{"formula": "interstitial oxygen near the interface between HfO2 and Si(001)", "case": "0.6 Å into the Si from interface 1, the upper (001) face of Si against HfO2, bonded to 2 Si at charge 0, bonded to 1 Hf + 1 Si at charge -2", "xc": "HISS", "remark": "one site in one model; shallow levels aren't counted", "defect charge stable across the Si bandgap [e]": 0.00}
{"formula": "hydroxylated bixbyite In2O3(111), with 3.4 bridging OH per nm²", "case": "reaction OH* + H2O2 → OOH* + H2O (surface group's replacement), 1.78 nm² cell", "xc": "ωB97M-V//r2SCAN+rVV10", "remark": "not checked against measurements; a higher saddle may lie on the way; the barrier may be largely the molecule's release from another site; the saddle may be that of another motion", "Ea (relative to the adsorbed state) [eV]": 0.43, "ETS − E(separated reactants) [eV]": -0.96, "ΔE‡_rev (referenced to an intermediate) [eV]": 0.15, "effective energy barrier including the desorption step (largest climb from any state to any later state) [eV]": 1.02}
{"formula": "α-cristobalite SiO2(101) with 4.9 Q3 silanols (single Si-OH) per nm²", "case": "reaction O-Mn(C5H5)* + H2S → O-Mn(SH)* + CpH (co-reactant's ligand exchange; following O-H* + MnCp2 → O-Mn(C5H5)* + CpH; the grafted Mn is bonded to one O and one OH of the surface), A = 1.63 nm² per surface cell", "xc": "transition-state theory on r2SCAN+rVV10", "remark": "this method missed its lab check on barriers; the reference surface isn't in its lowest form; the reference surface relaxed to a lower form", "lg(k/s⁻¹), adsorbed state → TS, at 300 °C": 9.5, "lg(k/s⁻¹), adsorbed state → TS, at 400 °C": 9.9}
{"formula": "Nb on Mo's site in amorphous MoN", "case": "mean over sites", "xc": "r²SCAN", "remark": "not checked against measurements; a learned potential made the glass; only 2 sites gave a value; sites were chosen for an easy hop of the host's atom", "energy gained on bringing a Mo vacancy from far away to a neighbouring site [eV]": 0.24, "ΔQ relative to Mo self-diffusion (ΔEm − Eb, vacancy mechanism, Eb > 0 for attraction) [eV]": -0.55}
{"formula": "orthorhombic (Pca2_1) ZrO2(001) ferroelectric capacitor with Pt(110) electrodes at zero bias", "case": "8 cation planes thick, fcc Pt strained to fit the film, abrupt single-domain model, polarization counted from cubic fluorite, polarized from bottom to top, with one O moved from the film's outermost layer into the electrode at the top interface, one per 80 Å², neutral cell", "xc": "PBEsol on r2SCAN+rVV10 geometries", "remark": "the same calculation in r2SCAN+rVV10 missed its lab check; the electrode is strained by up to 5.3%; an electrode reconstructed; the defect may be spread over several sites; includes a change in the film far from the defect", "energy to transfer that O atom into the electrode [eV]": 2.93}
{"formula": "amorphous multicomponent oxide with In, Ga and Zn cations in a mole ratio of 3:2:1", "case": "O atom (bonded to 3 In and 1 Zn at 2.03 to 2.27 Å), melt-quench model no. 8, without defects", "xc": "r²SCAN", "remark": "such values missed their lab check; a learned potential made the glass", "nuclear quadrupole coupling constant C_Q of ¹⁷O [MHz]": 2.54, "EFG tensor asymmetry": 0.69}
{"formula": "otherwise H-covered 4H-SiC(0001)", "case": "reaction H(g) + Cl* → HCl(g) (abstraction by a radical) at a surface Si atom, a neighbouring Si bears H, 0.98 nm² cell", "xc": "HSE06-D3(BJ)//r2SCAN+rVV10", "remark": "not checked against measurements", "adsorption energy before reaction (negative if bound) [eV]": -0.01, "E(separated products) − E(separated reactants) [eV]": 0.41, "reaction energy ΔE, separated reactants → adsorbed products (before desorption) [eV]": 0.23, "ΔE_des of the gaseous product [eV]": 0.17}
{"formula": "monoclinic ZrO2", "sg": "No. 14", "case": "O vacancy neighboring a substitutional Nb impurity at the Zr site, charge -1, spin 1, on the O site with 4 Zr at a mean 2.21 Å, about C1 symmetry, nucleus: Nb with 6 O at 2.12 to 2.27 Å, part of the defect and with the most spin", "xc": "r2SCAN on HSE06 geometries", "remark": "not checked against measurements", "⁹³Nb quadrupole coupling constant e²Qq/h [MHz]": -25.6}